* Pca2_1 ZrO2:(Gd,Ga) with 3.12% Gd and 3.12% Ga on the cation sublattice and 1.56% charge-compensating V_O on the O sublattice, stress-free, one Zr30GdGaO63 SQS, homogeneous ferroelectric reversal along the tetragonal-mediated path: DFT (r2SCAN) (remark: not checked against measurements) activation barrier for ferroelectric switching 21.5 meV per formula unit, energy difference between the reversed and initial states at fixed dopant positions 17.7 meV per formula unit, half of the polarisation reversal 2P_s along the c-axis 40.4 μC/cm2
* gadolinium-doped ZrO2 in the polar Pca2_1 phase, Gd on 6.25% of cation sites with compensating V_O on 1.56% of O sites, (111)-oriented film at +2% epitaxial strain, biaxial, one Zr30Gd2O63 special quasirandom structure, uniform switching through the t-phase: DFT (r2SCAN) (remark: not checked against measurements; the tetragonal structure is distorted) activation barrier for ferroelectric switching 15.6 meV per formula unit, energy difference between the reversed and initial states at fixed dopant positions 7.6 meV per formula unit, half of the polarisation reversal 2P_s along the c-axis 39.5 μC/cm2
* wurtzite-structure Al0.67Sc0.33N with 8.33% of its cation sites occupied by Ga, (0001) film, +1% biaxial strain, one Al28Sc16Ga4N48 SQS, lowest-barrier unconstrained switching path found, 48 f.u.: DFT (r2SCAN) (remark: not checked against measurements) activation barrier for ferroelectric switching 58.3 meV per formula unit
* Pca21-phase ZrO2 with yttrium on 6.25% of its cation sites, 1.56% of its O sites vacant to compensate and a further 3.12% vacant without compensation, stress-free, one Zr30Y2O61 SQS, homogeneous ferroelectric reversal along the tetragonal-mediated path: DFT (LDA) (remark: not checked against measurements) activation barrier for ferroelectric switching 46.4 meV per formula unit, energy difference between the reversed and initial states at fixed dopant positions 32.9 meV per formula unit, half of the polarisation reversal 2P_s along the c-axis 51.1 μC/cm2